First-principles data

We ran HSE06 hybrid DFT on interstitial Li in ScAl7N8 [Cm] (an ordered alloy) and found that its minimum Li–N interatomic distance in charge state +1 is 1.88 angstrom and its minimum Li–N interatomic distance in charge state 0 is 1.82 angstrom. We ran r2SCAN meta-GGA on Li substituting for Al in monoclinic InAl7N8 [Cm] (ordered compound, not a random alloy, Wyckoff site 2a, 4 × N at d_avg = 1.91 Å) (remark: this charge state isn't settled) and found that its minimum Li–N interatomic distance in charge state +4 is 1.87 angstrom, its displacement of Li from the lattice site in charge state +4 is 1.17 angstrom, its minimum Li–N interatomic distance in charge state +3 is 1.82 angstrom, its displacement of Li from the lattice site in charge state +3 is 1.06 angstrom, its minimum Li–N interatomic distance in charge state +2 is 1.88 angstrom and its displacement of Li from the lattice site in charge state +2 is 0.39 angstrom. When Li on Y's site in YAl3N4 [Cm] (an ordered alloy) is calculated with r2SCAN meta-GGA, the minimum Li–N interatomic distance in charge state +2 is 1.87 angstrom, the displacement of Li from the lattice site in charge state +2 is 0.51 angstrom, the minimum Li–N interatomic distance in charge state +1 is 1.90 angstrom, the displacement of Li from the lattice site in charge state +1 is 0.47 angstrom, the minimum Li–N interatomic distance in charge state 0 is 1.93 angstrom and the displacement of Li from the lattice site in charge state 0 is 0.40 angstrom.